DFT results

formula; case; functional; remark; adsorption energy of the reactant before it reacts (negative values mean binding) [eV]; E(product) − E(separated reactants) [eV]
Cl/Ge(001)-(2×1), Cl-covered everywhere but the reaction site; reaction SiCl4(g) → SiCl3* + Cl* (dissociative adsorption) at the two atoms of one dimer (bare Ge and bare Ge), 2.56 nm² cell; HSE06-D3(BJ)//r2SCAN+rVV10 with a ωB97M-V cluster correction; not checked against measurements; -0.76; -1.40
clean Si(111)-(2×2) adatom reconstruction; "reaction SiH2Br2(g) → SiH2Br* + Br* (dissociative adsorption; SiH2Br goes to the Si rest atom and Br to the Si adatom) at an adatom and the nearest rest atom (bare Si and bare Si), 1.54 nm² cell"; RPBE//r2SCAN+rVV10; not checked against measurements; 0.24; -1.45